Simulation summary

At the r2SCAN+rVV10 level, Ag4Te5Se3 [P-3m1] shows a V/N of 24.3 A^3/atom.
At the DFT (PBEsol) level, intermetallic SrMgHg2 [Fm-3m] shows a V/N of 25.1 A^3/atom.
At the r2SCAN meta-GGA level, PtCd2 [Fm-3m] shows a V/N of 21.6 A^3/atom.
At the r2SCAN meta-GGA level, intermetallic LaAcRu4 [F-43m] shows a V/N of 19.7 A^3/atom.
At the r2SCAN meta-GGA level, HB4O5F3 [P21] shows a V/N of 8.7 A^3/atom.
At the DFT-LDA level, intermetallic NaGa2Al2 [I4/mmm] shows a V/N of 18.7 A^3/atom.
According to DFT (PBEsol), Sc2TiIrPt2 [P4mm] has a V/N of 16.3 A^3/atom.
At the r2SCAN meta-GGA level, Li6Pt7Al16 [R-3m] shows a V/N of 14.1 A^3/atom.
At the r2SCAN+rVV10 level, tin(II) bromide iodide [Pnma] shows a V/N of 34.2 A^3/atom.
According to r2SCAN+rVV10, intermetallic NaBi [Pm-3m] (non-spin-polarized) has a V/N of 27.3 A^3/atom.
According to r2SCAN meta-GGA, the strontium platinum silicide SrPtSi [I41md] has a V/N of 22.7 A^3/atom.
According to DFT (PBEsol), the sodium molybdenum sulfide NaMo2S4 [R-3m] has a V/N of 16.8 A^3/atom.
According to r2SCAN+rVV10, the rubidium mercury telluride Rb2HgTe2 [Ibam] has a V/N of 41.0 A^3/atom.
According to vdW-DF3-opt2, aluminum monotelluride [P63/mmc] has a V/N of 31.1 A^3/atom.
According to r2SCAN meta-GGA, CaZnAsH [R-3m] has a V/N of 17.8 A^3/atom.
At the r2SCAN meta-GGA level, CsB(OH)4·2H2O [Cc] shows a V/N of 9.7 A^3/atom.